B3PW91 gives SiSn in P-6m2, #187 (+1.6% biaxial strain in the (0001) plane) a calculated lowest direct bandgap of 0.833 eV, a strain energy of 6.267 meV/atom and a mean in-plane stress σ_∥ (positive = tensile) of 2.375 GPa.
HSE gives CsFrAt₂ in P4/mmm, #123 (+1.6% biaxial strain in the (001) plane) a calculated lowest direct bandgap of 3.455 eV.
In experiments on unstrained SiC (3C, F-43m), the smallest direct gap is 6.0 eV (298 K). r²SCAN gives 6H-SiC (+3% biaxial strain in the (11-20) plane, other dimensions held) a calculated lowest direct bandgap of 3.390 eV.
vdW-DF2 predicts that AlSbO4 in P3121 has a calculated lowest direct bandgap of 2.337 eV.
LDA predicts that Rb₂AsOF₅ in I4mm, #107 (-0.5% biaxial strain in the (110) plane) has a calculated lowest direct bandgap of 3.366 eV.
GGA-PBEsol predicts that ThCa₂S₄ in Cmmm, #65 (-1.5% uniaxial strain along [001]) has a calculated lowest direct bandgap of 2.427 eV.
HSE gives GeSSe in I2₁2₁2₁, #24 a calculated lowest direct bandgap of 3.105 eV.
HSE gives Zn₂MgS₃ in I-4m2, #119 (+2.25% shear strain between [001] and [110]) a calculated lowest direct bandgap of 3.616 eV.